First-principles data

According to one-shot HSE06 on r2SCAN+rVV10 orbitals and geometries, a free-standing (110) thin film of cubic zinc blende GaN (space group F-43m), 10 cation layers thick (indexing cell 4.5 × 4.5 × 4.5 Å, surface cell 2×2, H2O coverage per face: 3 per 57 Å²) (remark: not checked against measurements) has an excess energy over bulk wurtzite (space group P63mc) and isolated H2O at 0 K of 24.0 meV per cation and a parent-phase energy above bulk wurtzite (P63mc) of 17.9 meV per cation.